r2SCAN meta-GGA predicts that B2 In1 [P6/mmm] has a bulk modulus B0 of 122 GPa.
r2SCAN meta-GGA predicts that Ta2Co [I4/mcm] has a bulk modulus B0 of 236 GPa.
PBEsol+DMFT predicts that Ag1 Co1 Cu1 Ti1 [Pmmm] has a largest screened d-shell local moment in the paramagnetic phase of 0.255 μ_B, a max. instantaneous d moment of 1.664 μ_B and a QP mass enhancement of 1.281.
DFT (PBEsol) gives In1 Pt2 U2 [P4/mbm] (remark: not the ground state) a density of states within about 0.2 eV of the Fermi energy of 2.653 states/eV per atom, a spin polarization P close to the Fermi level of 66.83 % and a largest atomic spin magnetic moment of 1.518 μ_B.
AM05 gives Ta2VRu3 [P63/mmc] a calculated bandgap energy of 0.00 eV.
rev-vdW-DF2 gives CaPbTl2Se2Br2 [R3m] a mean atomic volume of 32.0 Å³/atom.
DFT (PBEsol) predicts that Al1 Eu2 Pd2 [Fdd2] has a density of states within about 0.2 eV of the Fermi energy of 1.903 states/eV per atom, a spin polarization P close to the Fermi level of 72.33 % and a largest atomic spin magnetic moment of 6.535 μ_B.
HSE06 hybrid DFT gives NaAlSe2 [I-42d] a calculated bandgap energy of 3.72 eV.
mBJ predicts that rhombohedral perovskite lanthanum chromite ((10-10) in-plane biaxial strain of -3%) (remark: doubtful) has a harmonic average of the effective mass of holes over crystal directions of 4.667 m_e.
rVV10 predicts that C12H24MnN6O2S4 [P2_1/c] (under 2 GPa pressure) (remark: without LO-TO splitting) has a highest optical phonon frequency at Γ of 3350 cm-1.
MACE-MPA-0 (machine-learned potential) gives Cd2 Pb1 S3 [P-3m1] a bulk modulus B0 of 64 GPa.
DFT (PBEsol) gives ordered InSb0.2As0.8 [I4/mmm] a density of states within about 0.2 eV of the Fermi energy of 0.551 states/eV per atom.